HfO2 (Pca21), titanium dopant on a hafnium site, spin state with total moment 1 μB for defect charge -1 and 2 μB for defect charge -2
functional: HSE06
mass-weighted displacement ΔQ between the charge states (-1/-2): 1.43 amu^½ Å
largest displacement of an atom between the charge states (-1/-2): 0.12 Å